RhGa (P213), -2% biaxial strain in the (001) plane / optPBE-vdW / strain energy per atom: 10.07 meV/atom / average in-plane normal stress (+ tensile, − compressive): -5.513 GPa
FeMn3Ni3 (R3m), +0.8% uniaxial strain along [0001] / PET-MAD-S 1.6 (machine-learned potential) / strain energy per atom: 0.938 meV/atom / axial stress under uniaxial loading (tensile positive): 3.584 GPa
WRh2Al (P4/mmm), +1% biaxial strain in the (100) plane / SCAN (remark: doubtful: the differences between the cells may be largely numerical noise or rounding) / strain energy per atom: 5.871 meV/atom
Cu3ZnAl2 (Imma), -3.6% biaxial strain in the (001) plane, other dimensions held / r2SCAN meta-GGA (remark: doubtful) / strain energy per atom: 39.51 meV/atom
SnS2 (R-3m), -1.2% uniaxial strain along [1-100] / rev-vdW-DF2 / strain energy per atom: 1.221 meV/atom / axial stress under uniaxial loading (tensile positive): -1.321 GPa
MgHg5SeTe5 (P3m1), -0.75% uniaxial strain along [1-100] / LAK / strain energy per atom: 0.207 meV/atom / axial stress under uniaxial loading (tensile positive): -0.250 GPa
α-WB, -0.5% biaxial strain in the (110) plane / PET-OMat-S (machine-learned potential) / strain energy per atom: 1.113 meV/atom / average in-plane normal stress (+ tensile, − compressive): -3.448 GPa
KAgO2 (Pmmm), -2% biaxial strain in the (001) plane / PET-MAD-S 1.6 (machine-learned potential) / strain energy per atom: 5.550 meV/atom / average in-plane normal stress (+ tensile, − compressive): -2.940 GPa
AgAu3Hg4S4 (P-1), +3% biaxial strain in the (100) plane / DFT (PBEsol) / strain energy per atom: 5.606 meV/atom / average in-plane normal stress (+ tensile, − compressive): 1.233 GPa
rocksalt CrC, -3% biaxial strain in the (001) plane, other dimensions held / MACE-MPA-0 (machine-learned potential) / strain energy per atom: 45.82 meV/atom / average in-plane normal stress (+ tensile, − compressive): -34.09 GPa
Ge4Sb2S7 (R-3m), -2% uniaxial strain along [1-100] / rev-vdW-DF2 / strain energy per atom: 2.519 meV/atom / axial stress under uniaxial loading (tensile positive): -1.810 GPa
Cd6S2Se3Te (Cm), -0.8% biaxial strain in the (001) plane / Stillinger-Weber (force field) / strain energy per atom: 1.168 meV/atom / average in-plane normal stress (+ tensile, − compressive): -0.828 GPa
rhombohedral LaGaO3, +1.8% shear strain between [0001] and [1-100] / OFR2 / strain energy per atom: 1.242 meV/atom / shear stress component: 1.387 GPa
Pb2RuTaO6 (P4/mmm), +1% biaxial strain in the (110) plane / PET-OMat-S (machine-learned potential) / strain energy per atom: 1.984 meV/atom / average in-plane normal stress (+ tensile, − compressive): 2.409 GPa
Co5Al (P-62m), +2% biaxial strain in the (0001) plane / DFT (PBEsol) / strain energy per atom: 10.53 meV/atom / average in-plane normal stress (+ tensile, − compressive): 7.823 GPa
ordered Mg0.25Zn0.75O (Pm), +1.5% uniaxial strain along [001] / DFT (PBEsol) / strain energy per atom: 0.923 meV/atom / axial stress under uniaxial loading (tensile positive): 1.778 GPa
LiO2Br (P42/ncm), +2.4% biaxial strain in the (001) plane / r2SCAN+D3(BJ) / strain energy per atom: 2.206 meV/atom / average in-plane normal stress (+ tensile, − compressive): 1.221 GPa
NpSi2 (C2/c), +3.6% uniaxial strain along [010], other dimensions held / DFT (PBEsol) (remark: doubtful) / strain energy per atom: 17.05 meV/atom
rocksalt NbC (Fm-3m), +1.6% biaxial strain in the (110) plane / MACE-MPA-0 (machine-learned potential) / strain energy per atom: 10.51 meV/atom / average in-plane normal stress (+ tensile, − compressive): 8.993 GPa
Fe5Co2Ni (Cmm2), +2% uniaxial strain along [100], other dimensions held / EAM (force field) / strain energy per atom: 2.875 meV/atom / axial stress under uniaxial loading (tensile positive): 3.985 GPa
Pd3Ag2 (P4/mmm), +2% biaxial strain in the (001) plane / PET-OMat-S (machine-learned potential) / strain energy per atom: 3.412 meV/atom / average in-plane normal stress (+ tensile, − compressive): 1.466 GPa
4H-Ag (P63/mmc), +2% uniaxial strain along [11-20], other dimensions held / MEAM (force field) / strain energy per atom: 3.066 meV/atom / axial stress under uniaxial loading (tensile positive): 2.787 GPa
MnFe2Si (Fm-3m), +3% biaxial strain in the (001) plane, other dimensions held / MACE-MPA-0 (machine-learned potential) / strain energy per atom: 23.86 meV/atom / average in-plane normal stress (+ tensile, − compressive): 10.91 GPa
Hg3Zn2Se5 (Cm), +1% uniaxial strain along [100] / r2SCAN meta-GGA / strain energy per atom: 0.552 meV/atom / axial stress under uniaxial loading (tensile positive): 0.685 GPa
6H hexagonal perovskite Ba3SrTa2O9, +2.4% biaxial strain in the (0001) plane, other dimensions held / SevenNet-l3i5 (machine-learned potential) / strain energy per atom: 12.78 meV/atom / average in-plane normal stress (+ tensile, − compressive): 4.757 GPa
ZnO (P3m1), +1.2% uniaxial strain along [11-20] / rigid-ion Morse (force field) / strain energy per atom: 0.526 meV/atom / axial stress under uniaxial loading (tensile positive): 1.195 GPa
ordered In0.75Ga0.25As (Amm2), +4.5% biaxial strain in the (001) plane, other dimensions held / r2SCAN meta-GGA / strain energy per atom: 42.51 meV/atom / average in-plane normal stress (+ tensile, − compressive): 4.823 GPa
W7Co6 (R-3m), -1.2% biaxial strain in the (10-10) plane / EAM (force field) / strain energy per atom: 4.785 meV/atom / average in-plane normal stress (+ tensile, − compressive): -4.579 GPa
Ag3Cl5 (C2/m), +3% uniaxial strain along [010] / PET-OMat-S (machine-learned potential) / strain energy per atom: 0.475 meV/atom / axial stress under uniaxial loading (tensile positive): 0.190 GPa
Pd5Au2Cu (I4/mmm), +2.25% uniaxial strain along [100] / EAM (force field) / strain energy per atom: 2.478 meV/atom / axial stress under uniaxial loading (tensile positive): 2.219 GPa
SnSe2 (R-3m), +3% uniaxial strain along [11-20] / r2SCAN+D3(BJ) / strain energy per atom: 6.737 meV/atom / axial stress under uniaxial loading (tensile positive): 2.631 GPa
Cs2U2O7 (C2/m), +2.25% biaxial strain in the (001) plane / DFT (PBEsol) / strain energy per atom: 11.24 meV/atom / average in-plane normal stress (+ tensile, − compressive): 3.937 GPa